r²SCAN predicts that SrCa4Bi2O2 (space group Pmm2) has an average distance d_avg from Ca to the 2 nearest atoms of 2.404 angstrom.